2H-molybdenum disulphide, O–vacancy complex (O(S)–V(S)), 2H polytype, at the measured lattice, charge 0, atom: Mo with 1 O at 2.04 Å and 4 S at 2.39 to 2.40 Å, 2.0 Å from the defect by HSE06 ΔSCF on r²SCAN geometries (remark: such values missed their lab check, which had only other elements) → core-level Mo 3d binding-energy shift (relative to the perfect crystal) 0.12 eV